{"compound": "Co at the Σ3(112)[11̄0] symmetric tilt GB in fcc Rh", "system": "substituting for Rh, 5.65 solute atoms per nm²", "method": "r2SCAN + Landauer transport", "remark": "this method missed its lab check on pure metals' clean boundaries; the functionals differ widely on the added resistance; what a magnetic solute adds depends strongly on the functional; may not be converged", "spin-resolved specific resistance (spin up) [fΩ m²]": 0.922, "RA of the spin-down channel alone [fΩ m²]": 1.00}